Calculated properties

HSE run on hexagonal GaInS3 (P61, No. 169) finished: volume per atom = 24.1 A^3/atom
AM05 run on Ti6NiIn (Pm-3), at 1.5 GPa finished: volume per atom = 15.7 A^3/atom